Simulation summary

| Compound | Symmetry | Case | Functional | Remark | Result | experimental value |
|---|---|---|---|---|---|---|
| rhombohedral NiFe | R-3m, #166 | - | PBE | - | density of states within about 0.2 eV of the Fermi level 0.898 states/eV per atom; mean Fermi velocity 3.466 10⁵ m/s; spin polarisation near the Fermi level -46.27 %; largest spin moment on one atom 2.421 μB | Fe0.5Ni0.5 (alloy, Fm-3m): ordered moment = 2.54 μB (single crystal, for Fe, 300 K, disordered, neutron scattering) |
| trigonal WHfS₃Se | P3m1, #156 | - | PBE+D3(BJ) | - | density of states within about 0.2 eV of the Fermi level 0.148 states/eV per atom | - |
| monoclinic PtNi₃Ge₂Si₂ | Pm, #6 | biaxially strained by +3% in the (001) plane | PBEsol | - | density of states within about 0.2 eV of the Fermi level 0.278 states/eV per atom; energy relative to the unstrained cell 17.16 meV/atom; mean in-plane stress, positive in tension 6.699 GPa | - |
| trigonal VReS₂Se₂ | P3m1, #156 | with the lattice vectors of TaReS₂Se₂ | TPSS | doubtful: the cells may be in different spin or electronic states, so their differences needn't come from the stated change | density of states within about 0.2 eV of the Fermi level 0.677 states/eV per atom | - |
| rhombohedral NbAl | R-3m, #166 | - | LDA | - | density of states within about 0.2 eV of the Fermi level 0.685 states/eV per atom; mean Fermi velocity 5.048 10⁵ m/s | - |
| FeSi | Pm-3m | - | LDA | doubtful | density of states within about 0.2 eV of the Fermi level 0.247 states/eV per atom | - |
| hexagonal NiHI | P6₃/mmc, #194 | -0.75% [0001] uniaxial strain | PBE | doubtful | density of states within about 0.2 eV of the Fermi level 0.471 states/eV per atom | - |
| hexagonal BaSn₅ | P6/mmm, #191 | - | r2SCAN | - | density of states within about 0.2 eV of the Fermi level 0.491 states/eV per atom | - |
| Cu2ZnPbS4 | I-42m | - | WC | - | density of states within about 0.2 eV of the Fermi level 0.282 states/eV per atom | - |
| CaFe2PAs | I4mm | -3% uniaxial strain along [100] | LAK | - | density of states within about 0.2 eV of the Fermi level 0.464 states/eV per atom; energy relative to the unstrained cell 10.36 meV/atom; uniaxial stress, positive in tension -6.140 GPa | - |
| Mg3La | Fm-3m | - | PBEsol+SOC | - | density of states within about 0.2 eV of the Fermi level 0.536 states/eV per atom; mean Fermi velocity 5.266 10⁵ m/s | - |
| cubic Li₂AgIn | F-43m, #216 | - | WC | - | density of states within about 0.2 eV of the Fermi level 0.319 states/eV per atom; mean Fermi velocity 10.38 10⁵ m/s | - |
| NbVN2 | Pmm2 | - | AM05 | - | density of states within about 0.2 eV of the Fermi level 0.137 states/eV per atom | - |
| Ni6Ge2P | P-62m | +2% biaxial strain in the (0001) plane | r2SCAN | - | density of states within about 0.2 eV of the Fermi level 0.211 states/eV per atom | - |
| MoTiSe₄ | - | two-dimensional crystal | AM05 | - | density of states within about 0.2 eV of the Fermi level 0.588 states/eV per atom | - |
| tetragonal HfTaNb₂N₄ | P4/mmm, #123 | - | PBEsol | - | density of states within about 0.2 eV of the Fermi level 0.430 states/eV per atom | - |
| tetragonal Zn₄ZrP₂As₂ | P4/mmm, #123 | - | PBEsol | - | density of states within about 0.2 eV of the Fermi level 0.181 states/eV per atom | - |
| YbTe | Fm-3m | - | r2SCAN | - | density of states within about 0.2 eV of the Fermi level 0.602 states/eV per atom; mean Fermi velocity 1.246 10⁵ m/s | - |
| CoPtNi2 | R3m | - | PBE | - | density of states within about 0.2 eV of the Fermi level 1.299 states/eV per atom; mean Fermi velocity 2.894 10⁵ m/s; spin polarisation near the Fermi level -72.91 %; largest spin moment on one atom 1.829 μB; Drude plasma energy (mean over directions) 6.150 eV; Drude plasma energy (in the basal plane) 6.636 eV | - |
| trigonal AuBiS₂ | P3m1, #156 | with the lattice vectors of AuBiSe₂ | SCAN | - | density of states within about 0.2 eV of the Fermi level 0.232 states/eV per atom; mean Fermi velocity 3.761 10⁵ m/s | - |
| tetragonal PtPd₂ | I4/mmm, #139 | - | PBE | - | density of states within about 0.2 eV of the Fermi level 2.069 states/eV per atom; mean Fermi velocity 2.835 10⁵ m/s | - |
| NbSnPtS6 | Cm | - | PBE+D3(BJ) | - | density of states within about 0.2 eV of the Fermi level 0.401 states/eV per atom | - |
| trigonal EuMg₂Bi₂ | P-3m1, #164 | biaxially strained by +2.4% in the (0001) plane | PBEsol | - | density of states within about 0.2 eV of the Fermi level 1.010 states/eV per atom; spin polarisation near the Fermi level 97.62 %; largest spin moment on one atom 6.634 μB; energy relative to the unstrained cell 7.760 meV/atom; mean in-plane stress, positive in tension 1.741 GPa | - |
| trigonal Fe₂NCl | P3m1, #156 | - | PBE | - | density of states within about 0.2 eV of the Fermi level 0.672 states/eV per atom; mean Fermi velocity 2.304 10⁵ m/s; spin polarisation near the Fermi level -3.11 %; largest spin moment on one atom 2.715 μB | - |
| monoclinic ordered AlW₀.₅Mo₀.₅ | C2/m, #12 | +2% (001) biaxial strain, out-of-plane dimension fixed | PBEsol | - | density of states within about 0.2 eV of the Fermi level 0.526 states/eV per atom; mean Fermi velocity 6.217 10⁵ m/s; energy relative to the unstrained cell 17.01 meV/atom; mean in-plane stress, positive in tension 8.791 GPa | - |
| δ′-NbN | - | biaxially strained by +1.6% in the (0001) plane | PBE | - | density of states within about 0.2 eV of the Fermi level 0.225 states/eV per atom; mean Fermi velocity 4.629 10⁵ m/s; energy relative to the unstrained cell 11.61 meV/atom; mean in-plane stress, positive in tension 10.63 GPa | - |
| monoclinic Ni₃Sn₂Bi₂ | C2/m, #12 | +1.5% (001) biaxial strain, out-of-plane dimension fixed | LDA | - | density of states within about 0.2 eV of the Fermi level 0.479 states/eV per atom; energy relative to the unstrained cell 6.438 meV/atom; mean in-plane stress, positive in tension 3.364 GPa | - |
| AgGaSeTe | - | two-dimensional crystal | PBEsol | - | density of states within about 0.2 eV of the Fermi level 0.640 states/eV per atom | - |
| orthorhombic TaW₂ | Fmmm, #69 | biaxially strained by -0.75% in the (001) plane | PBE | - | density of states within about 0.2 eV of the Fermi level 0.450 states/eV per atom; mean Fermi velocity 7.595 10⁵ m/s; energy relative to the unstrained cell 2.420 meV/atom; mean in-plane stress, positive in tension -3.191 GPa | - |
| tetragonal MnCuAl₂ | P4/mmm, #123 | - | r2SCAN | - | density of states within about 0.2 eV of the Fermi level 0.383 states/eV per atom; mean Fermi velocity 5.597 10⁵ m/s; spin polarisation near the Fermi level -15.31 %; largest spin moment on one atom 2.891 μB | - |
| Fe2Co3Pt3 | P4mm | -0.5% uniaxial strain along [100] | LDA | - | density of states within about 0.2 eV of the Fermi level 0.889 states/eV per atom; spin polarisation near the Fermi level -26.87 %; largest spin moment on one atom 2.922 μB | - |
| cubic InTe | Fm-3m, #225 | - | PBEsol+D3 | - | density of states within about 0.2 eV of the Fermi level 0.432 states/eV per atom | - |